Calculated properties

| crystal | space group | system | method | result | measured |
|---|---|---|---|---|---|
| Mg2Mo3O8 | P63mc | temperature: 300 | Boltzmann equation in r2SCAN | mean lattice thermal conductivity in r2SCAN at 300 K 19.0 W/(m K); lattice thermal conductivity in its worst direction at 300 K by the Boltzmann equation in r2SCAN 12.16 W/(m K); ratio of the best direction's lattice thermal conductivity to the worst's at 300 K by the Boltzmann equation in r2SCAN 1.85; mean width of the phonons, as a share of their frequency, at 300 K by the Boltzmann equation in r2SCAN 0.78 %; share of the lattice thermal conductivity that is tunnelling between modes at 300 K by the Boltzmann equation in r2SCAN 1.84 % | - |
| Ge31Si | P-42m, no. 111 | - | r²SCAN | volume 23 Å³ per atom | - |
| HgS | Pnma | (021) surface | r2SCAN+D4 | surface energy 0.3 J/m² | - |
| CuZn4O5 | I-4 | - | HSE06 | highest vibration at Γ, without the longitudinal shift, in HSE06 563 cm⁻¹; strength of the strongest infrared line in HSE06 2428 km/mol per formula unit; strength per volume of all the infrared lines in HSE06 47.85 km/mol per Å³; share of the strongest infrared line in the strength of all, in HSE06 43 %; frequency of the strongest infrared line in HSE06 340 cm⁻¹ | - |
| Ca2SnGeO6 | R3, no. 146 | - | r²SCAN | formation energy -2.5 eV per atom | - |
| NaScIrH6 | F-43m, no. 216 | - | r²SCAN | magnetic moment 0.0 μB per atom | - |
| AlTa4Se8 | F-43m | - | r2SCAN+rVV10 | formation energy -0.9 eV per atom | - |
| CuHgCdZnAlTe5 | P1, no. 1 | - | HSE06 | computed band gap 1.5 eV | - |
| ZrTaC2 | R-3m, no. 166 | - | Ziman's formula (on r2SCAN's electron-phonon coupling, with PBEsol's spin-orbit correction) | rise of the phonon-limited resistivity with temperature at 300 K 0.447 % per K | - |
| Nb12Ge3Sb | Cmmm | - | r²SCAN | density 8.67 g/cm³; cohesive energy 6.04 eV/atom; states at Fermi level 1.312 per eV per atom | - |
| rhombohedral Sb2Se3 | - | - | r2SCAN+rVV10 | density 5.86 g/cm³; energy above competing phases 16 meV/atom; cohesive energy 2.99 eV/atom | Sb2Se3 (Pnma): cohesive energy 2.82 eV per atom (heats of formation); Sb2Se3 (orthorhombic, Pnma): density 5.81 g/cm³ (298 K) |
| I-Cu2WSe4 | - | temperature: 600, bands: hse06, carriers: holes, doping: 19 | strained cells' stresses (r2SCAN) | longitudinal modulus, as AMSET was given it 40 GPa | - |
| TiSi2C3 | R3m, no. 160 | - | HSE06 | magnetic moment 0.0 μB per atom | - |
| TiTa7 | R-3m, no. 166 | - | r²SCAN | formation energy 0.0 eV per atom | - |
| Rb2Sn2Te3 | I2_13, no. 199 | - | r²SCAN | density 3.78 g/cm³; energy above competing phases 94 meV/atom; cohesive energy 2.78 eV/atom | - |
| W3IrB3 | Cmcm | - | time-dependent r2SCAN | main peak of electron energy loss by TDDFT 27.6 eV | - |